Neutral Zn_Te (site 5 of 6) in MgZn2Te3 [P3m1, no. 156] (periodic cell with 36 atoms) was studied in DFT-PBEsol (remark: doubtful: the moment doesn't fit the electron count, so bands are partly filled on this k-mesh), where its net spin magnetic moment per cell equals 0.667 Bohr magnetons and its maximum atom-resolved spin moment equals 0.074 Bohr magnetons. Within DFT (LDA), the (110) surface of HfGeTe4 [Cmc21] (3.8 Å film) is found to have an ionisation energy of 5.2 eV.